When a Mo atom (bonded to 2 O and 2 Cl, and to 2 Ru and Al of the surface) of intact adsorbed MoO2Cl2 on bare RuAl(110) surface (coverage 1.00 × 10¹⁴ cm⁻²) is calculated with RPBE ΔSCF on r2SCAN+rVV10 geometries (remark: its lab check passed, but had no case like this; partly dissociated, with a bond stretched by over 18%; its calibration, in a metal, may not carry over; at best metastable, as a reacted form is lower; less sure for a transition metal in a compound), the core-level Mo 3d5/2 binding energy (from the Fermi level, calibrated to one measured line) is 229.31 eV. When Ru$_\text{Al}$ in corundum (alumina) (under the most favourable growth conditions for the dopant, Δμ_Ru = 0 eV and Δμ_Al = -5.57 eV relative to the elemental phases) is calculated with r2SCAN with HSE06 band edges (remark: not checked against measurements), the formation energy with Fermi level at valence band top (charge +2) is -3.31 eV, the formation energy with Fermi level at valence band top (charge +1) is -1.48 eV, the formation energy with Fermi level at valence band top (charge 0) is 1.51 eV, the formation energy with Fermi level at valence band top (charge -1) is 6.05 eV, the formation energy with Fermi level at valence band top (charge -2) is 14.04 eV and the formation energy with Fermi level at valence band top (charge -3) is 22.06 eV. We ran r2SCAN+rVV10 with PBEsol's Born charges and ε∞ on Sn-substituted Ruddlesden-Popper Sr$_{2}$TiO$_{4}$ (1 Sn on Ti sites per 4 f.u.) (stress-free, space group P4/m, the ideal Ruddlesden-Popper cell's axes a ≤ b, single domain at 0 K and fixed strain) (remark: this method missed its lab check) and found that its permittivity between fields of ±1 MV/cm (along b) is 64.2, its polarization induced by 1 MV/cm (along b) is 5.60 μC/cm² and its energy density stored at 1 MV/cm (along b) is 2.58 J/cm³. When Zr on Co's site next to a vacancy of Co in fluorite-type CoSi2 (space group Fm-3m) (in the lowest form on its migration path) is calculated with RPBE (remark: a rival form or path lies close; not checked against measurements), the lowest principal value of the elastic dipole (positive if it expands the crystal) is 2.0 eV, the middle principal value of the elastic dipole (positive if it expands the crystal) is 18.2 eV and the highest principal value of the elastic dipole (positive if it expands the crystal) is 19.2 eV.